revPBE+D3(BJ) predicts that a sheet of Sb$_{2}$OS$_{2}$ (P4/nmm) (2 ML) has an IP of 4.4 eV.
PBEsol gives the (100) face of CoNiSi$_{4}$ (Pmmn) (7.5 Å thin film) a specific surface energy of 1.8 J m-2.
TPSS predicts that Y$_{3}$BiO$_{4}$S$_{2}$ (Amm2) has an electron band mass of 1.03 mₑ.
PBEsol gives neutral Rh on the Pt site (RhPt) in RhPtO$_{4}$ (Cmmm) (24-atom supercell) an average outward breathing displacement of the defect's nearest neighbours of -0.010 angstrom and a maximum change in position of a host atom of 0.018 angstrom.